Simulation summary

| compound | space group | method | remark | ΔH$_{f}$ [eV/atom] |
|---|---|---|---|---|
| SnNaP | R3m | r2SCAN+D3(BJ) | doubtful: it includes the strain energy of another functional's geometry | -0.38 |
| GaCuGe | F$\bar{4}$3m | OFR2 | - | 0.01 |
| SrTe | F$\bar{4}$3m | HSE | doubtful: it includes the strain energy of another functional's geometry | -1.66 |
| Ag$_{3}$AuCa | I4mm | PET-OMat-S (machine-learned potential) | - | -0.28 |